Simulation summary

1. Ge2BiSbS5 [Cm]: WC (remark: doubtful: it includes the strain energy of another functional's geometry) alloy formation enthalpy from the Cm parent compounds Ge<sub>2</sub>Bi<sub>2</sub>S<sub>5</sub> and Ge<sub>2</sub>Sb<sub>2</sub>S<sub>5</sub> 1.468 meV/atom